Simulation summary

PET-OMat-S (machine-learned potential) predicts that Na2MgMn3O8 in R-3m has a shear modulus (Hill average) of 47.79 GPa, a Young's modulus (Hill average) of 125.4 GPa, an elastic constant C11 of 194.7 GPa, an elastic constant C12 of 70.44 GPa, an elastic constant C13 of 68.12 GPa and an elastic constant C33 of 196.0 GPa.

PBE gives P_As^{0} (site 2 of 4) in monoclinic ordered AlP0.25As0.75 in Cm (32 atoms per supercell) a mean outward shift of the defect site's first shell of neighbours of -0.064 Å and a largest shift of a host atom of 0.071 Å.

PBE predicts that Cd4Se3S in P-43m has a lattice constant a of 6.134 Å.

LDA gives antiperovskite PbCa3O in Pm-3m (remark: doubtful) a longitudinal speed of sound in a polycrystal of 5.022 km/s, a transverse speed of sound in a polycrystal of 3.123 km/s and an elastic Debye temperature of 369.9 K.